First-principles data

| crystal | space group | functional | result |
|---|---|---|---|
| As1 B2 Mg2 Rh5 | P4/mbm, #127 | DFT-r2SCAN | magnitude of the B quadrupole coupling constant 0.313 MHz; max. NQR freq. (B) 0.179 MHz; Vzz(As) 9.65 ×10²¹ V/m²; EFG asymmetry parameter η at the As site 0.00; magnitude of the As quadrupole coupling constant 72.6 MHz; max. NQR freq. (As) 36.3 MHz |
| Cl2 O2 Pd1 | P-1, #2 | r2SCAN+rVV10 | magnitude of the O quadrupole coupling constant 8.82 MHz; max. NQR freq. (O) 2.65 MHz |
| TiCoPdZn | P4mm | DFT-r2SCAN | magnitude of the Co quadrupole coupling constant 9.80 MHz; max. NQR freq. (Co) 2.10 MHz; Vzz(Pd) -4.64 ×10²¹ V/m²; EFG asymmetry parameter η at the Pd site 0.00; magnitude of the Pd quadrupole coupling constant 74.0 MHz; max. NQR freq. (Pd) 22.2 MHz |
| MgAg6In | Amm2 | DFT-r2SCAN | magnitude of the In quadrupole coupling constant 13.0 MHz; max. NQR freq. (In) 2.15 MHz |
| KNdS2 | R-3m | r2SCAN+rVV10 | magnitude of the S quadrupole coupling constant 0.150 MHz; max. NQR freq. (S) 0.075 MHz |
| Ag10 Pd2 Sr1 | Fmmm, #69 | DFT-r2SCAN | magnitude of the Pd quadrupole coupling constant 88.4 MHz; max. NQR freq. (Pd) 23.9 MHz |
| Ca1 Co3 Ga2 | P6/mmm, #191 | DFT-r2SCAN | magnitude of the Ga quadrupole coupling constant 48.1 MHz; max. NQR freq. (Ga) 24.0 MHz |
| Cr1 Fe14 Ga1 | Cmmm, #65 | DFT-r2SCAN | magnitude of the Ga quadrupole coupling constant 7.11 MHz; max. NQR freq. (Ga) 3.99 MHz |